First-principles data

[DFT-HSE06] C on Si's site with added H near the interface of nitrided SiO2 on 4H-SiC(11-20), 0.9 Å into the 4H-SiC from interface 1 (remark: one site in one model; the passivant doesn't stay bonded at the defect): total spin magnetic moment (q = 0) = 1 μ_B, max. Hirshfeld spin per atom (C, q = 0) = 0.52 μ_B
[r²SCAN+rVV10] α-cristobalite SiO2(101) with 4.9 single silanols per nm², band of the symmetric C-H stretch of CH3 bonded to O (3 modes per cell) at the reacting site after the step O-H* + Si(nPr)(OMe)3 → O-Si(OMe)3* + C3H8, 1.6 nm² cell (remark: the product may have lower forms): mean length of the bonds involved in the stretch = 1.092 Å, longitudinal Cartesian force constant between the bonded atoms = 30.1 eV/Å²
[DFT-r2SCAN] Σ3 (111)[1-10] symmetric tilt grain-boundary diffusion of the substitutional Cu–vacancy pair, vacancy on Ni sites, in CsCl-type NiAl (remark: not checked against measurements): segregation energy relative to the same defect in bulk NiAl (negative = favourable) = -0.42 eV
[DFT-HSE06] wurtzite AlN in P63mc, C on N's site next to Ga on Al's site, in its lowest form at each charge (remark: not checked against measurements): Ω_rel for q = -1 with EF at the valence-band maximum = 6.3 Å3, defect relaxation volume in charge state -1 at EF = E_CBM = -0.7 Å3, formation energy shift per percent of tensile biaxial (001) strain, q = -1, at EF = EV = -231 meV/%, formation energy strain slope, uniaxial tension ∥ [100], q = -1, EF − E_VBM = 0 = -82 meV/%